Calculated properties

Within HSE06, a defect pair of C replacing O and K at an interstitial site in alpha-quartz silicon(IV) oxide (space group P3221) (spin magnetic moments of 0 and 1 μB in charge states +3 and +2, respectively) (remark: it has rearranged away from the named sites; the same atoms are lower as another defect; the pair isn't bound at some charges; an unsure charge correction; one vibration describes it poorly; such barriers missed their lab check, and real ones can be far lower) is found to have a classical activation energy for hole capture at charge +2, from the CC diagram of 0.29 eV and a ΔEb for h⁺ capture (Marcus), initial charge state +2 of 0.17 eV.
Within DD-r2SCAN, Ni at an interstitial site in alpha-aluminium oxide (space group R-3c) (spin magnetic moments of 0 and 1 μB in charge states 0 and -1, respectively) (remark: one charge is never the lowest (negative U); from an extrapolated curve; such barriers missed their lab check, and real ones can be far lower) is found to have a height of the crossing point above the initial-state minimum in the configuration coordinate diagram, electron capture at q = 0 of 0.15 eV and a Marcus barrier for electron capture in charge state 0 of 0.14 eV.